Calculations on SiCl2 adsorbed on bare TiN(100) (coverage 0.86 per nm², intact) with r²SCAN+rVV10 yield a shortest bond from adsorbate Cl to surface Ti of 2.78 Å, a shortest bond from adsorbate Si to surface Ti of 2.48 Å, a shortest bond from adsorbate Si to surface N of 1.80 Å and a largest Δr(Si–Cl) upon adsorption of 0.092 Å.